First-principles data

When the Ag2Cu3(100) surface [P4/mmm] (4.2 Å film) is calculated with DFT (r2SCAN), the work function is 4.19 eV.
When the (110) surface of Mg3ScNi4 [P4/mmm] (4.4 Å film) is calculated with DFT (PBEsol), the work function is 3.45 eV.
We ran hybrid DFT (HSE06) on the NbAu2Zn3(110) surface [P4/mmm] (8.1 Å film) and found that its work function is 4.37 eV.
We ran HSE12s on a neutral S vacancy defect (v_S) (next to 1 Ta and 2 W) in a sheet of TaW2SnS8 (36-atom cell) and found that its work function is 6.21 eV.
We ran DFT (r2SCAN) on the CaScNi2Al4(010) surface [Amm2] (4.0 Å film) and found that its work function is 3.46 eV.
When the La3RhPt2Sn3(10-10) surface [P-62m] (6.6 Å film) is calculated with hybrid DFT (HSE06), the work function is 2.76 eV.
When a slab cut parallel to the (10-10) plane of Hf3RhCo2Al3 (about 12 Å thick (on the ordered crystal's own axes), with Zr for the outermost Hf) is calculated with hybrid DFT (HSE06), the work function is 3.88 eV.
We ran hybrid DFT (HSE06) on the (100) surface of NbCo5 [Cmmm] (3.6 Å film) and found that its work function is 4.08 eV.